formula  space group  system  theory  remark  result  experiment
vacancy-ordered double perovskite rubidium hafnium chloride  #225  -  GGA-PBEsol  -  average volume per atom 28.6 Å³/atom  -
MoW  #156  -  GGA-PBE  doubtful: it includes the strain energy of another functional's geometry  E_form 0.40 eV/atom  -
TiPb2S4Se2  #164  -  optB88-vdW  -  N(E) within ~0.2 eV of EF 0.478 states/eV per atom  -
ScGaAl2N4  P4mm  -  GGA-PBE  doubtful  average ε∞ 8.790; direction-averaged n(0) 2.965  -
CoCu  #74  -  GGA-PBE  doubtful: it includes the strain energy of another functional's geometry  E_form 0.16 eV/atom  -
yttrium niobate  #115  at 12 gigapascals  GGA-PBEsol  -  a-axis lattice constant 3.501 angstrom; cell length c 5.199 angstrom; mass density 6.404 g/cm³; average distance from each atom to its closest neighbor 2.080 angstrom; minimum first-shell distance around O 2.011 angstrom; d_max from O to its first coordination shell 2.502 angstrom  YNbO4 (β-fergusonite, C2/c) at ambient pressure: density 5.57 g/cm³ (calculated from cell)
Mn6IrPt  #187  ε_biax = +0.5% in the (0001) plane  GGA-PBE  -  average volume per atom 11.9 Å³/atom  -
GaBNAs  #25  -  LDA  -  N(E) within ~0.2 eV of EF 0.374 states/eV per atom; Fermi velocity averaged over the Fermi surface 5.595 10⁵ m/s  -